Computed values

| Compound | Case | Theory | Remark | Result |
|---|---|---|---|---|
| zero-bias junction of FE Hf$_{0.5}$Zr$_{0.5}$O$_2$(001) (Pca2_1) with Ta-terminated TaN(111) on both sides | 8 cation planes thick, ordered alloy, rock-salt TaN strained to fit the film, abrupt single-domain model, polarization counted from cubic fluorite, planes counted from the interface that the polarization points away from | r2SCAN+rVV10 | not checked against measurements; an electrode reconstructed | density of states at the Fermi level in cation plane 1 0.24 per eV per cation; density of states at the Fermi level in cation plane 2 0.012 per eV per cation; density of states at the Fermi level in cation plane 3 0.0011 per eV per cation; density of states at the Fermi level in cation plane 4 0.00011 per eV per cation; density of states at the Fermi level in cation plane 5 5.8e-05 per eV per cation; density of states at the Fermi level in cation plane 6 0.00072 per eV per cation |
| tetragonal P4mm BaTiO$_3$(001) slab between two Ir-terminated IrAl(001) contacts held at the same potential | 17 cation planes thick, ending in TiO2, CsCl-type IrAl strained to fit the film, abrupt single-domain model, planes counted from the interface that the polarization points away from | r2SCAN+rVV10 | not checked against measurements; the electrode is strained by up to 6.2% | density of states at the Fermi level in cation plane 1 0.098 per eV per cation; density of states at the Fermi level in cation plane 2 0.0023 per eV per cation; density of states at the Fermi level in cation plane 3 0.011 per eV per cation; density of states at the Fermi level in cation plane 4 0.00015 per eV per cation; density of states at the Fermi level in cation plane 5 0.0020 per eV per cation; density of states at the Fermi level in cation plane 6 3.9e-05 per eV per cation |
| short-circuited SrIrO$_3$/PbZr$_{0.5}$Ti$_{0.5}$O$_3$/SrIrO$_3$ (001) capacitor with a tetragonal P4mm film and SrO-terminated electrodes | 17 cation planes thick, ending in (Zr,Ti)O2, ordered alloy, cubic perovskite SrIrO3 strained to fit the film, abrupt single-domain model, planes counted from the interface that the polarization points away from | r2SCAN+rVV10 | not checked against measurements | density of states at the Fermi level in cation plane 1 0.0098 per eV per cation; density of states at the Fermi level in cation plane 2 0.0018 per eV per cation; density of states at the Fermi level in cation plane 3 0.00016 per eV per cation; density of states at the Fermi level in cation plane 4 4.3e-05 per eV per cation; density of states at the Fermi level in cation plane 5 5.9e-06 per eV per cation; density of states at the Fermi level in cation plane 6 1.1e-06 per eV per cation |
| short-circuited metal-insulator-metal stack of Ru(0001), monoclinic P21/c ZrO$_2$(001) and Ru(0001) | 8 cation planes thick, clamped to the polar phase's lattice, twofold axis a along the polar phase's long axis, hcp Ru strained to fit the film, abrupt single-domain model, planes counted from an interface, mean of both sides | r2SCAN+rVV10 | not checked against measurements; the electrode is strained by up to 5.5% | density of states at the Fermi level in cation plane 1 0.10 per eV per cation; density of states at the Fermi level in cation plane 2 0.00355 per eV per cation; density of states at the Fermi level in cation plane 3 0.000225 per eV per cation; density of states at the Fermi level in cation plane 4 1.2e-05 per eV per cation |
| short-circuited MoN(0001)/AlN(0001)/MoN(0001) capacitor with a wurtzite film and N-terminated electrodes | 8 cation planes thick, NiAs-type MoN strained to fit the film, abrupt single-domain model, planes counted from the interface that the polarization points away from | r2SCAN+rVV10 | not checked against measurements; an electrode reconstructed | density of states at the Fermi level in cation plane 1 0.0022 per eV per cation; density of states at the Fermi level in cation plane 2 0.00022 per eV per cation; density of states at the Fermi level in cation plane 3 2e-05 per eV per cation; density of states at the Fermi level in cation plane 4 1.4e-05 per eV per cation; density of states at the Fermi level in cation plane 5 6.7e-05 per eV per cation; density of states at the Fermi level in cation plane 6 0.00043 per eV per cation |
| a shorted capacitor of wurtzite GaN (0001) between Au(111) electrodes | 8 cation planes thick, fcc Au strained to fit the film, abrupt single-domain model, planes counted from the interface that the polarization points away from | r2SCAN+rVV10 | not checked against measurements | density of states at the Fermi level in cation plane 1 0.013 per eV per cation; density of states at the Fermi level in cation plane 2 0.0030 per eV per cation; density of states at the Fermi level in cation plane 3 0.00056 per eV per cation; density of states at the Fermi level in cation plane 4 0.00016 per eV per cation; density of states at the Fermi level in cation plane 5 0.00040 per eV per cation; density of states at the Fermi level in cation plane 6 0.0016 per eV per cation |
| tetragonal P4mm PbTiO$_3$(001) slab between two Ir-terminated IrAl(001) contacts held at the same potential | 16 cation planes thick, ending in TiO2 below and PbO above, CsCl-type IrAl strained to fit the film, abrupt single-domain model, polarized toward the top interface, planes counted from the interface that the polarization points away from | r2SCAN+rVV10 | not checked against measurements; the electrode is strained by up to 8.3% | density of states at the Fermi level in cation plane 1 0.12 per eV per cation; density of states at the Fermi level in cation plane 2 0.0095 per eV per cation; density of states at the Fermi level in cation plane 3 0.0046 per eV per cation; density of states at the Fermi level in cation plane 4 0.00028 per eV per cation; density of states at the Fermi level in cation plane 5 0.00016 per eV per cation; density of states at the Fermi level in cation plane 6 7.4e-06 per eV per cation |
| short-circuited Al(001)/wurtzite AlN(0001)/Al(001) capacitor | 8 cation planes thick, fcc Al strained to fit the film, abrupt single-domain model, planes counted from the interface that the polarization points away from | r2SCAN+rVV10 | not checked against measurements; an electrode reconstructed | density of states at the Fermi level in cation plane 1 0.0024 per eV per cation; density of states at the Fermi level in cation plane 2 0.00025 per eV per cation; density of states at the Fermi level in cation plane 3 2.9e-05 per eV per cation; density of states at the Fermi level in cation plane 4 7.5e-06 per eV per cation; density of states at the Fermi level in cation plane 5 1.8e-05 per eV per cation; density of states at the Fermi level in cation plane 6 0.00033 per eV per cation |
| short-circuited SrRuO$_3$/PbTiO$_3$/SrRuO$_3$ (001) capacitor with a tetragonal P4mm film and SrO-terminated electrodes | 17 cation planes thick, ending in TiO2, at -3% biaxial strain, cubic perovskite SrRuO3 strained to fit the film, abrupt single-domain model, planes counted from the interface that the polarization points away from | r2SCAN+rVV10 | not checked against measurements | density of states at the Fermi level in cation plane 1 0.0032 per eV per cation; density of states at the Fermi level in cation plane 2 0.00027 per eV per cation; density of states at the Fermi level in cation plane 3 4.3e-05 per eV per cation; density of states at the Fermi level in cation plane 4 1.1e-05 per eV per cation; density of states at the Fermi level in cation plane 5 1.5e-06 per eV per cation; density of states at the Fermi level in cation plane 6 3.1e-07 per eV per cation |
| shorted capacitor of (0001)-oriented wurtzite-type AlN with (001)-oriented, LaO-terminated LaNiO$_3$ electrodes | 8 cation planes thick, cubic perovskite LaNiO3 strained to fit the film, abrupt single-domain model, planes counted from the interface that the polarization points away from | r2SCAN+rVV10 | not checked against measurements; an electrode reconstructed | density of states at the Fermi level in cation plane 1 0.00084 per eV per cation; density of states at the Fermi level in cation plane 2 0.00023 per eV per cation; density of states at the Fermi level in cation plane 3 3.5e-05 per eV per cation; density of states at the Fermi level in cation plane 4 2.4e-05 per eV per cation; density of states at the Fermi level in cation plane 5 0.00011 per eV per cation; density of states at the Fermi level in cation plane 6 0.00055 per eV per cation |
| a shorted capacitor of wurtzite AlN (0001) between N-ended HfN(111) electrodes | 8 cation planes thick, rock-salt HfN strained to fit the film, abrupt single-domain model, planes counted from the interface that the polarization points away from | r2SCAN+rVV10 | not checked against measurements | density of states at the Fermi level in cation plane 1 0.0028 per eV per cation; density of states at the Fermi level in cation plane 2 0.00056 per eV per cation; density of states at the Fermi level in cation plane 3 6.4e-05 per eV per cation; density of states at the Fermi level in cation plane 4 8.1e-06 per eV per cation; density of states at the Fermi level in cation plane 5 5.4e-06 per eV per cation; density of states at the Fermi level in cation plane 6 3.1e-05 per eV per cation |
| tetragonal P4mm PbTiO$_3$(001) slab between two Co-terminated CoAl(001) contacts held at the same potential | 17 cation planes thick, ending in PbO, CsCl-type CoAl strained to fit the film, abrupt single-domain model, planes counted from the interface that the polarization points away from | r2SCAN+rVV10 | not checked against measurements | density of states at the Fermi level in cation plane 1 0.17 per eV per cation; density of states at the Fermi level in cation plane 2 0.061 per eV per cation; density of states at the Fermi level in cation plane 3 0.0096 per eV per cation; density of states at the Fermi level in cation plane 4 0.0027 per eV per cation; density of states at the Fermi level in cation plane 5 0.00046 per eV per cation; density of states at the Fermi level in cation plane 6 0.00014 per eV per cation |